Simulation summary

At the r2SCAN meta-GGA level, an ordered alloy formed by replacing 1 out of every 8 Al atoms with Sn in AlN in P6₃mc (wurtzite structure, neutral Al7SnN8 cell of symmetry P3m1, in tension along [0001], other stresses relaxed) (remark: not checked against measurements; run without spin, though a magnetic state lies lower at the highest stress; earlier instabilities weren't tested) shows an ideal tensile strength σ_ideal at the first Cauchy stress maximum of 29.8 GPa, an engineering strain at the peak of the tensile stress–strain curve of 11.9 % and a relative change in theoretical tensile strength σth vs. the pure host of -30.2 %.